Calculated properties

Nb2S6W in P-6m2, pressurized to 1.5 GPa
functional: mTASK
DOS near E_F (about ±0.2 eV): 0.527 states/eV per atom

Sr2Pd2TeSeO12 in C2
functional: HSE06
average of the 6 shortest interatomic distances from the Sr site: 2.518 angstrom

C3H6NSb in C2/c, at 1 GPa
functional: HSE06+D3(BJ)
calculated bandgap: 4.33 eV

CaPb6Sc in P4/mmm
functional: r2SCAN
remark: doubtful
DOS near E_F (about ±0.2 eV): 0.577 states/eV per atom

GeSi7Sn6 in Imm2
functional: r2SCAN
E_f: 0.15 eV/atom

RhC6N6H3 in P-31m
functional: PBEsol
Debye temperature (elastic): 480.9 K

AlAu9Sn2 in P4/mmm
functional: MACE-MPA-0 (machine-learned potential)
c11: 107.1 GPa
c12: 100.1 GPa
c13: 89.32 GPa
c33: 92.10 GPa
c44: -7.47 GPa

Co3Ga in Cmcm, ferromagnetically ordered
functional: HISS
DOS near E_F (about ±0.2 eV): 0.202 states/eV per atom
spin polarization around the Fermi energy: 22.66 %
largest atomic spin magnetic moment: 1.634 Bohr magnetons

Ag3Nb in P4/nmm, -1.5% strain applied along the [001] axis
functional: PBEsol
mean atomic volume: 16.7 Å³/atom

Cl5MoORb2 in I4mm, biaxial ε_∥ = +1%, (110) plane
functional: mBJ
largest atomic spin magnetic moment: 0.943 Bohr magnetons

C5H8F4N2O in C2/c
functional: PET-OMat-S+D3(BJ) (machine-learned potential)
remark: without LO-TO splitting
highest optical phonon frequency at Γ: 3052 cm^-1

orthorhombic GeSe, -1.5% strain applied along the [010] axis
functional: GW (G0W0@r2SCAN)
calculated bandgap: 1.25 eV
experiment: unstrained GeSe (orthorhombic, Pnma): band gap = 1.16 eV

NaHg2GaO4 in I-42m
functional: LDA
E_f: -1.22 eV/atom

B5N4As in Imm2
functional: PET-MAD-S 1.6 (machine-learned potential)
E_f: -0.63 eV/atom

GaInO4Zn in R3m
functional: LDA
mean atomic volume: 11.5 Å³/atom

NbTe2 in P-6m2, -3% strain applied along the [1-100] axis
functional: r2SCAN+D3(BJ)
a-axis lattice constant: 3.614 angstrom
lattice parameter c: 27.34 angstrom
crystallographic density D_x: 7.339 g/cm^3
mean nearest-neighbour (NN) spacing: 2.772 angstrom
min. Te–1NN distance: 2.766 angstrom
d_max from Te to its first coordination shell: 2.804 angstrom
experiment: unstrained NbTe2 (hexagonal): density = 7.6 g/cm³ (298 K)

Ni7Si in P-6m2
functional: HSE06
remark: doubtful: the cells may be in different spin or electronic states, so their differences needn't come from the stated change
mean atomic volume: 10.9 Å³/atom

Co7Ta2 in C2/m
functional: MACE-MPA-0 (machine-learned potential)
mean atomic volume: 12.2 Å³/atom

BaEuAg2Cu2Ge4 in C222, +2% uniaxial strain along [001]
functional: CHGNet 0.3.0 (machine-learned potential)
strain energy: 0.467 meV atom⁻¹
σ (uniaxial, tension positive): 0.358 GPa

Sc6SeTe in Amm2
functional: PBEsol
mean atomic volume: 21.6 Å³/atom

Co4TaW4 in I4/mmm, lattice fixed to that of TaW4Mo4
functional: r2SCAN
mean nearest-neighbour (NN) spacing: 2.732 angstrom
average of the 8 shortest interatomic distances from the Co site: 2.745 angstrom

AuBi2Cs3K2 in R-3m, +5.4% [0001]/[11-20] shear strain
functional: TM
calculated bandgap: 0.55 eV

C2Ge3Hg in P3m1
functional: SCAN
remark: doubtful: it includes the strain energy of another functional's geometry
E_f: 0.98 eV/atom

α-O3W in P4/ncc, -1.5% strain applied along the [001] axis
functional: TPSSh
remark: doubtful: the cell's symmetry or starting geometry may have kept it from a lower structure
calculated lowest direct bandgap: 1.331 eV
median optical excitation energy: 5.142 eV
experiment: unstrained O3W (P21/c): smallest direct gap = 3.5 eV (direct optical gap, photoelectrochemical)

NbSe6Te2Zr3 in P3m1
functional: rev-vdW-DF2
mean atomic volume: 25.5 Å³/atom

C4H8CuN2O4 in P21/c
functional: PBEsol+SOC
largest atomic spin magnetic moment: 0.570 Bohr magnetons
max. abs. orbital moment on a single atom: 0.052 Bohr magnetons

Al4In2PSb5 in Cm, biaxial ε_∥ = -2.4%, (001) plane
functional: HSE06
d_max from P to its first coordination shell: 2.573 angstrom
strain along the (001) plane normal: 1.354 %

Ba2NiPtS6 in Fm-3m
functional: r2SCAN
DOS near E_F (about ±0.2 eV): 1.059 states/eV per atom

C18H12Br4 in P-1, +1.2% biaxial strain in the (001) plane
functional: r2SCAN+D3(BJ)
calculated lowest direct bandgap: 1.497 eV

As3Ge2PZn2 in C2
functional: r2SCAN
mean atomic volume: 21.9 Å³/atom

CsSbTe2 in R3m
functional: r2SCAN
electron band mass: 0.16 m_e

Fe3Pt2 in P-3m1
functional: EAM (force field)
remark: without LO-TO splitting
highest optical phonon frequency at Γ: 282 cm^-1